When Sn3PtRh2La3 in P31m, no. 157 is calculated with DFT (PBEsol), the density of states within about 0.4 eV of the Fermi level is 0.516 states/eV per atom. We ran HSE06+D3(BJ) on HfTaTi2Se8 in Cm and found that its density of states within about 0.4 eV of the Fermi level is 0.283 states/eV per atom.